Within PBEsol on HSE06 geometries, Tc replacing Si in 4H-silicon carbide (4H polytype, charge 0, spin 1/2, on the quasi-cubic site of Si, about C1 symmetry, nucleus: C with 3 Si at 1.87 to 1.89 Å and 1 Tc at 1.97 Å, 1.97 Å from the atom with the most spin, mean of 2 alike) is found to have an isotropic ¹³C hyperfine coupling a of -9.79 MHz, an axial ¹³C hyperfine coupling b (A∥ = a + 2b) of 2.27 MHz and a net spin on the atom (in its Voronoi cell) of 0.025 electrons.